DFT results

| compound | symmetry | case | theory | remark | result |
|---|---|---|---|---|---|
| Y5TeSe4 | C2/m | wavelength: 633, thickness: 10 | r²SCAN+rVV10, for the best-conducting or the mean polarisation | above a zero of ε1 at 2.63 eV that is too damped to count | lowest plasmon energy (best-conducting or mean polarization) 16.76 eV |
| ordered In0.75Ga0.25As (311) surface | P-43m | - | r²SCAN+rVV10 | - | specific surface energy 0.60 J m-2 |
| Sr3Ge2P4 | P21/c | start: r²SCAN | GW (G0W0@r²SCAN) | - | theoretical energy band gap 1.76 eV |
| In2Bi (11-20) surface | P63/mmc | - | r²SCAN+rVV10 | - | specific surface energy 0.44 J m-2 |
| Rb2SiAs2 | Ibam | - | hybrid DFT (HSE06) | - | average volume per atom 32.7 Å³/atom |
| CuMg30MnO32 | P4/mmm | - | r²SCAN+U | - | crystallographic density D_x 3.77 g/cm³; E_hull (compound itself excluded from the hull) 17 meV per atom |
| TlBiP2Se6 | P21/c | - | r²SCAN+rVV10 | - | bulk modulus K 25 GPa |
| Ag3Pb2Cl7 | Cmc21 | - | r²SCAN+rVV10 | - | theoretical energy band gap 2.79 eV |
| ordered Mg0.25Cd0.75Se | I-42m | - | AMSET without the carriers' screening of phonons (r²SCAN's bands fitted to HSE06's, with spin-orbit coupling) | - | polar optical phonon (POP) fraction of intrinsic electron scattering at 600 K 96 %; thermoelectric power factor (PF) anisotropy ratio, best/worst axis, with electron doping optimised for the best axis (AMSET, T = 600 K) 1.0; maximum n-type power factor along the best axis at 600 K (AMSET) 3.6 μW/(cm K²); σ (AMSET, n_e = 10¹⁹ cm⁻³, T = 600 K) 128 S/cm; AMSET-calculated mobility at 600 K for an electron concentration of 10¹⁹ cm⁻³ 80 cm² V⁻¹ s⁻¹ |
| Ho2Ir2Si (110) surface | C2/c | - | DFT (r2SCAN) | - | specific surface energy 1.56 J m-2 |
| Pt2In3 | P-3m1 | - | DFT-PBEsol | - | ρ_ph(300 K) along the most conductive axis 8.38 μΩ-cm; ratio of the largest to the smallest principal resistivity 1.84; phonon contribution to the electrical resistivity at 77 K (Ziman formula) 2.07 μΩ-cm; relative temperature coefficient of the electron-phonon resistivity, d(ln ρ)/dT, at room temperature 0.344 % per K; Drude scattering time τ at room temperature 17.9 fs; Drude plasma frequency ω_p from PBEsol 5.25 eV |
| ferropseudobrookite (ferrous dititanate) | - | - | hybrid DFT (HSE06) | - | theoretical minimum direct band gap 1.82 eV |
| In2AlSb3 | I-4m2 | - | r²SCAN+rVV10 | - | crystallographic density D_x 5.26 g/cm³; E_hull (compound itself excluded from the hull) 8 meV per atom; E_coh 3.11 eV atom⁻¹ |
| Y4N3 (01-15) surface | R-3m | - | DFT (r2SCAN) | - | work function 2.68 eV |
| CaGa10O16 | R3m | temperature: 300 | hybrid DFT (HSE06) | - | maximum directional lattice thermal conductivity κ_lat at room temperature (BTE with HSE06 force constants) 5.61 W m⁻¹ K⁻¹; κ_L,avg (300 K, isotopically pure, BTE, HSE06) 4.53 W m⁻¹ K⁻¹; relative contribution of four-phonon processes to the scattering of heat-carrying modes at room temperature, from the Boltzmann transport equation with HSE06 9.9 %; MFP below which phonons contribute 50% of κ_lat at room temperature (HSE06, BTE) 37.6 nm; a-axis lattice thermal conductivity at room temperature (BTE, HSE06) 3.97 W m⁻¹ K⁻¹; lattice contribution to the thermal conductivity along b at room temperature (Boltzmann transport, HSE06 hybrid functional) 3.97 W m⁻¹ K⁻¹ |
| Ba2CrNbO6 | P63/mmc | - | DFT (r2SCAN) | - | theoretical energy band gap 1.72 eV |
| PbFCl-type strontium bromide fluoride | - | - | hybrid DFT (HSE06) | - | maximum directional lattice thermal conductivity κ_lat at room temperature (BTE with HSE06 force constants) 2.55 W m⁻¹ K⁻¹ |
| chalcopyrite AgInS2 | I-42d | - | PBEsol-1/2 | - | offset of the smallest direct gap above the band gap calculated with PBEsol-1/2 0.00 eV |
| BaHgO2 | R-3m | - | hybrid DFT (HSE06) | - | net spin moment 0.00 μB per atom |
| ordered RbTe0.5S0.5 | Pnma | - | hybrid DFT (HSE06) | - | theoretical energy band gap 2.68 eV |
| BiMg2InN4 | Pmn21 | - | DFT (r2SCAN) | - | r2SCAN electronic dielectric constant 7.03 |
| chalcopyrite copper gallium ditelluride | - | - | r²SCAN, without spin-orbit coupling, over all directions | - | CBM effective mass 0.09 m₀ |
| Pb7SeBr12 | R-3 | - | hybrid DFT (HSE06) | - | theoretical energy band gap 2.79 eV |
| Tb3Cu4Sn2Ge2 | Immm | - | DFT (r2SCAN) | - | formation energy -0.66 eV atom⁻¹ |
| Mg2CoAl8 | P4/mmm | - | DFT (r2SCAN) | - | bulk modulus K 87 GPa |
| AcPd2Ge2 | I4/mmm | - | DFT-PBEsol | - | theoretical energy band gap 0.00 eV |
| paraelectric barium monoaluminate | - | - | r²SCAN+rVV10 | - | bulk modulus K 97 GPa |
| Zr6NiGa2 | P-62m | - | DFT (r2SCAN) | - | net spin moment 0.10 μB per atom |
| Y2Te5 | Cmcm | - | r²SCAN+D4 | - | crystallographic density D_x 6.52 g/cm³; E_hull (compound itself excluded from the hull) 17 meV per atom; electronic DOS g(E_F) 0.16 per eV per atom |
| MgTeO4 | P2/c | - | r²SCAN+rVV10 | - | bulk modulus K 146 GPa |
| Ca4HfZrO8 | Pbam | - | DFT (r2SCAN) | - | crystallographic density D_x 5.03 g/cm³; E_hull (compound itself excluded from the hull) 1 meV per atom; E_coh 6.59 eV atom⁻¹ |
| CaMgZnAs2 | P3m1 | - | DFT (r2SCAN) | - | average volume per atom 22.0 Å³/atom |